Simulation summary

## monoclinic BiPd2Ca2 (space group C2/c, no. 15)
DFT-PBEsol results
Debye temperature derived from elastic moduli: 210.3 K

## trigonal ScRbGeCl6(11-20) surface (space group P312, no. 149), 13.3-Å-thick slab
DFT-HSE06 results
ionization energy: 7.14 eV

## trigonal Rh3Mn2Ge (space group P-3m1, no. 164)
DFT-r2SCAN results
electronic density of states near the Fermi level (within about 0.2 eV): 0.257 states/eV per atom
spin polarization P close to the Fermi level: 49.43 %
shear modulus (VRH average): 96.23 GPa
VRH Young's modulus: 248.1 GPa
c11: 331.8 GPa
c12: 136.5 GPa

## trigonal HfGe2 (hafnium digermanide) (space group P3212, no. 153), Ta_{Hf} center, 1/9 substitution
DFT-PBEsol results
substitutional energy: 0.53 eV

## In4GaP5 (space group I-4m2), (100) surface, 6.1 Å film
r2SCAN+D3(BJ) results
EA: 4.64 eV

## ZrLu2O5, (001)-oriented film, approximately 11 Å thick, indexed in the ordered unit cell, with Sc on the outermost Lu sites
DFT-HSE06 results
EA: 1.27 eV

## orthorhombic Al4AgAu3Sr2 (space group C222, no. 21), Ga_{Al} center (site 3 of 3), 1/12 substitution
optB88-vdW results
remark: doubtful: it includes the strain energy of another functional's geometry
substitutional energy: 0.14 eV

## monoclinic hafnia, Rh_{Hf} center, 1/8 substitution
HSE12s results
theoretical largest energy gap near the Fermi level: 2.557 eV
theoretical HOMO-LUMO gap: 2.557 eV
net magnetic moment of the simulation cell (spin only): 1 μB
maximum local spin moment: 0.585 μB
lab value: undoped HfO2 (monoclinic, P21/c): band gap 5.8 eV

## tetragonal SnCd2Se4 (space group I-42m, no. 121), Br_{Se} center, 1/20 substitution
DFT-r2SCAN results
net magnetic moment of the simulation cell (spin only): 1 μB
maximum local spin moment: 0.205 μB

## hexagonal Fe3VZr2(10-10) surface (space group P63/mmc, no. 194), 13.0-Å-thick slab
MACE-MPA-0 (machine-learned potential) results
surface energy per unit area: 2.35 J m⁻²

## tetragonal MnMoTa2 (space group P4/mmm, no. 123), vanadium substitutional on Ta, 1/16 substitution
DFT-HSE06 results
substitutional energy: 0.48 eV

## rhombohedral BFO, Cl_{O} center, 1/18 substitution
DFT-PBEsol results
lattice parameter a: 5.616 Å
lattice constant c: 14.14 Å
mean dopant–neighbour distance over the 4 closest atoms: 2.678 Å
volume change per atom: 6.223 %

## tetragonal Rb (rubidium) (space group I4/mmm, no. 139), (001) slab, 10.7-Å-thick slab
r2SCAN+SOC results
electron work function: 2.11 eV
lab value: Rb (bcc, Im-3m): work function 2.09 eV

## AgAl3 (space group Pmmn), (010) surface, 6.0 Å film
optB88-vdW results
electron work function: 4.27 eV

## tetragonal MoHfO4(110) surface (space group I41/amd, no. 141), 7.0-Å-thick slab
DFT-PBEsol results
remark: doubtful: two programs disagree under PBEsol
maximum local spin moment: 1.276 μB

## cubic RuTi3 (space group Fm-3m, no. 225)
PBEsol+DMFT results
largest screened d-shell local moment in the paramagnetic phase: 0.706 μB
max. instantaneous d moment: 1.777 μB